Simulation summary

Compound, System, Theory, Remark, Thermodynamic transition level ε(-1/-2) relative to the valence band maximum of amorphous In3GaZn2O8 [eV], CTL (-1/-2) depth below the a-In3GaZn2O8 CBM [eV], Thermodynamic transition level ε(-1/-2) relative to the valence band maximum of amorphous HfO2 [eV], CTL (-1/-2) depth below the a-HfO2 CBM [eV]
Zn_Hf defect near the interface between amorphous HfO2 and the amorphous In3GaZn2O8 beneath it, "at a depth of 2.5 Å in amorphous HfO2 from interface 2, 7-fold coordinated by O", HSE, one site in one model; a metastable level; this method missed its lab check, 1.03, 1.24, 0.96, 4.59